{"compound": "ordered CdTe0.25Se0.75", "space_group": "Pmm2", "system": "gap: HSE06, wavelength: 589, thickness: 500", "method": "r2SCAN with independent particles and HSE06's gap, at long wavelengths", "long-wavelength refractive index (IPA)": 2.55, "long-wavelength birefringence in the independent-particle approximation": 0.001}
{"compound": "SrICl", "space_group": "Pnma", "system": "gap: HSE06, wavelength: 589, thickness: 500", "method": "r2SCAN+rVV10 with independent particles and HSE06's gap, at long wavelengths", "long-wavelength refractive index (IPA)": 1.84, "long-wavelength birefringence in the independent-particle approximation": 0.014}